Simulation summary

| formula | space group | case | functional | remark | result |
|---|---|---|---|---|---|
| YSc4In3N8 | No. 12 | P substituting for N (next to 2 In, 2 Sc and 2 Y), 1 in 16 | HSE06 | doubtful: the cell isn't fully relaxed | substitution energy 2.84 eV |
| (010) strontium orthogermanate surface | No. 70 | 13.0 Å film | PBEsol | - | surface energy 0.99 J/m2 |
| (010) OsBiSe surface | No. 14 | 16.0 Å film | HISS | - | theoretical band gap 0.50 eV |
| Ga8Se3S5 | No. 1 | neutral Ga vacancy (site 1 of 8), 32-atom cell, from the pure elements | HSE06+D3(BJ) | doubtful: it includes the strain energy of another functional's geometry | formation energy 3.95 eV |
| (101) LuAu4 surface | No. 87 | 10.5 Å film | BEEF-vdW | - | work function 4.97 eV |
| Ru3CoAgAl5 | No. 8 | neutral Al vacancy (next to 2 Ag, 4 Al, 1 Co and 3 Ru), 30-atom cell, from the pure elements | PBEsol | - | formation energy 1.95 eV |
| PtZn5Co3 | No. 44 | - | PBEsol | doubtful | energy of mixing from PtZn8 and PtCo8 in the I4/mmm structure 15.39 meV/atom |
| Y2AgSe | No. 63 | - | r2SCAN | - | lattice constant a 4.033 Å; lattice constant b 23.25 Å; lattice constant c 4.181 Å; density 6.177 g/cm³; mean distance to the nearest neighbour 2.872 Å; shortest distance between two atoms 2.870 Å |
| (010) Sc7Co2Se2 surface | No. 44 | 6.9 Å film | HSE06 | - | density of states within about 0.2 eV of the Fermi level 0.770 states/eV per atom |
| Ta7Mo | - | (100) film, about 9 Å thick ({110} on the underlying cubic axes), with Mn for the outermost Mo | HSE06 | - | theoretical band gap 0.00 eV |
| Fe3Si4 | No. 12 | - | PBEsol | - | net magnetic moment 0.12 μB/atom |
| (010) PdGaF6 surface | No. 2 | 3.7 Å film | PBEsol+DMFT | - | largest lasting moment of a d shell in the paramagnet 0.994 μB; largest instantaneous moment of a d shell 1.227 μB |
| (11-20) CaScB4 surface | No. 191 | 9.5 Å film | LDA | doubtful | work function 3.24 eV |
| ZrRuFeSn | F-43m | (110) surface, 8.9 Å film | r2SCAN | - | mean distance to the nearest neighbour 2.668 Å; distance between the film's outermost nuclei 7.250 Å; shortest distance between two atoms 2.585 Å |
| SrMnNiGe2 | I-4m2 | (100) surface, 6.2 Å film | HSE06 | doubtful: it includes the strain energy of another functional's geometry | surface energy 1.11 J/m2 |
| Ag2FeGeSe4 | No. 6 | Al substituting for Ge, 1 in 4 | LDA | doubtful: it includes the strain energy of another functional's geometry | substitution energy -1.81 eV |
| (110) RuNi4Al5 surface | No. 83 | 13.6 Å film | PBEsol | - | work function 4.11 eV |
| Cu5Ge | No. 65 | neutral Ge-on-Cu antisite (site 1 of 3), 36-atom cell | v2-sregTM | - | density of states within about 0.4 eV of the Fermi level 0.291 states/eV per atom |
| La2Rh4InSn3 | No. 115 | neutral In-on-Sn antisite (5-fold site), 30-atom cell | r2SCAN+SOC | - | density of states within about 0.4 eV of the Fermi level 0.655 states/eV per atom |
| L12 VPt3 | - | Nb substituting for Pt, 1 in 24 | HSE06 | doubtful: the cell isn't fully relaxed | substitution energy -0.19 eV |
| K2O6IBr | No. 160 | - | LDA | doubtful: it includes the strain energy of another functional's geometry | energy of mixing from KO3Br and KO3I in the R3m structure 16.45 meV/atom |
| HfAu4 | No. 69 | - | r2SCAN | - | density of states within about 0.4 eV of the Fermi level 0.383 states/eV per atom |
| (11-20) MgHgI2 surface | No. 166 | 6.1 Å film | optPBE-vdW | - | electron affinity 3.07 eV |
| (100) Mn2Ga5 surface | No. 127 | 13.0 Å film | PBEsol | - | surface energy 1.38 J/m2 |
| Ti2CoNiSi2 | No. 26 | - | r2SCAN | - | lattice constant a 3.647 Å; lattice constant b 6.915 Å; lattice constant c 6.121 Å |
| Zr4CuSe4S4 | No. 216 | - | SevenNet-l3i5 (machine-learned potential) | - | shear modulus (Hill average) 24.36 GPa; Young's modulus (Hill average) 64.24 GPa; elastic constant C11 86.58 GPa; elastic constant C12 45.17 GPa; elastic constant C44 27.15 GPa; Poisson's ratio (Hill average) 0.318 |
| (100) La4BBrCl4 surface | No. 12 | 8.6 Å film | sX-LDA | - | theoretical band gap 0.00 eV |
| Ca2TiIr3 | No. 194 | neutral Ca-on-Ir antisite, 36-atom cell | HSE06 | - | density of states within about 0.4 eV of the Fermi level 0.444 states/eV per atom |
| InSiTe3 | - | neutral Te vacancy in a sheet, 30-atom cell | PBEsol | doubtful | ionization energy 5.21 eV |
| CuZrP2 | P4/nmm | (100) surface, 8.9 Å film | r2SCAN | - | mean distance to the nearest neighbour 2.458 Å; distance between the film's outermost nuclei 7.258 Å; shortest distance between two atoms 2.283 Å |
| titanium(IV) selenide | - | thin film exposing the (001) face, about 8 Å thick | HSE06 | - | ionization energy 5.70 eV |
| CdHg4Zn2Te7 | Imm2 | Se substituting for Te (site 3 of 7), 1 in 14 | PET-OMat-S (machine-learned potential) | - | substitution energy -0.19 eV |